Calculations on a vacancy–Ge defect pair (V_{O}–Ge_{Zr}) in monoclinic O2Zr (charge +1, spin 1/2, on the O site with 3 Zr at a mean 2.09 Å, about C1 symmetry, nucleus: Zr with 7 O at 2.06 to 2.28 Å, 3.72 Å from the atom with the most spin) with HSE (remark: this charge is never the stable one; the isotropic part is numerically unsure by about 3 MHz; the isotropic part lacks core polarization) yield an isotropic ⁹¹Zr hyperfine coupling a of -4.30 MHz.